Calculated properties

Q: What does r²SCAN shifted to the HSE06 gap give for Lu5GaS9 (space group P-1, no. 2)?
A: The refractive index extrapolated to infinite wavelength is 2.36, the high-frequency dielectric constant is 5.58, the n(589 nm) is 2.49, the long-wavelength refractive-index anisotropy is 0.033, the birefringence at a wavelength of 589 nm is 0.039 and the Abbe's number is 14.

Task: estimate the DFT (r2SCAN) result for Ba13Ca2 (space group P-1, no. 2).
Answer: NN Ba–Ca separation 4.19 Å and nearest-neighbour Ba–Ba distance 4.30 Å

Q: What does DFT (r2SCAN) give for ScCu2Ga2 (space group Immm, no. 71)?
A: The magnitude of the Cu quadrupole coupling constant is 9.55 MHz, the Cu NQR frequency ν_NQR (highest line) is 4.83 MHz, the electric field gradient V_zz at Ga is 7.18 ×10²¹ V/m², the η_Q(Ga) is 0.58, the magnitude of the Ga quadrupole coupling constant is 29.7 MHz and the Ga NQR frequency ν_NQR (highest line) is 15.6 MHz.

Q: What does r²SCAN+rVV10 give for C20H34N2NiO10 (space group P-1, no. 2)?
A: The N magnetic moment is 0.05 Bohr magnetons and the Ni magnetic moment is 1.63 Bohr magnetons.

Q: What does DFT (r2SCAN) give for Ca8AgSn2 (space group C2/m, no. 12)?
A: The NN Ca–Ag separation is 3.15 Å and the NN Ca–Sn separation is 3.19 Å.

Q: What does hybrid DFT (HSE06) give for Fr3Am(PO4)2 (space group P-3m1, no. 164)?
A: The calculated energy gap is 3.5 eV.

Q: What does DFT (r2SCAN) give for Ca(OH)F (space group Pmn2_1, no. 31)?
A: The mean Bader basin volume V_Bader of Ca is 12.0 Å^3, the mean Bader basin volume V_Bader of O is 18.2 Å^3, the mean Bader basin volume V_Bader of H is 2.1 Å^3 and the mean Bader basin volume V_Bader of F is 16.2 Å^3.

Q: What does DFT (r2SCAN) give for neodymium oxysulfide (space group P-3m1, no. 164)?
A: The effective mass of holes in the a–b plane is 1.0 mₑ and the m*_h,∥c is 3.4 mₑ.

Q: What does DFT (r2SCAN) give for Ti3MnRh4 (space group P4/mmm, no. 123)?
A: The formation energy from the elements is -0.8 eV per atom.

Q: What does DFT (r2SCAN) give for Sc2Pd3In2 (space group R-3m, no. 166)?
A: The average partial charge on scandium by Bader partitioning is 1.62 e, the average partial charge on palladium by Bader partitioning is -1.20 e and the average partial charge on indium by Bader partitioning is 0.18 e.

Q: What does r²SCAN+rVV10 give for C18H16N4O (space group C2/c)?
A: The E_above_hull is 193 meV per atom, the atomisation energy per atom is 5.14 eV per atom and the ρ is 1.41 g/cm³.

Q: What does r²SCAN+U+rVV10 give for CsMgCrCl6 (space group P312, no. 149)?
A: The electric field gradient V_zz at Cl is 10.5 ×10²¹ V/m², the η_Q(Cl) is 0.70, the magnitude of the Cl quadrupole coupling constant is 20.7 MHz and the Cl NQR frequency ν_NQR (highest line) is 11.2 MHz.